DFT results

r2SCAN predicts that NiRh3B2 (Ibam) has a formation enthalpy of -0.28 eV/atom.

r2SCAN+rVV10 predicts that Fr2LiGdI6 (Fm-3m) has a formation enthalpy of -1.65 eV/atom.

r2SCAN gives ordered Ti₃In₀.₅Al₀.₅ (P6̄m2) a formation enthalpy of -0.23 eV/atom.

r2SCAN predicts that CoNi₄ (I4/m) has a formation enthalpy of 0.01 eV/atom.